Simulation summary

Task: estimate the r2SCAN+U linear response, Monte Carlo result for K2Fe2TiO6 [C2221] (transition: Néel).
Answer: linear-response Néel temperature TN 433 K

Task: estimate the r2SCAN linear response, Monte Carlo result for K2CuMn2(SH)S3 [#39] (transition: Néel).
Answer: linear-response Néel temperature TN 291 K

Task: estimate the r2SCAN linear response, Monte Carlo result for SmCrS3 [#62].
Answer: linear-response Néel temperature TN 136 K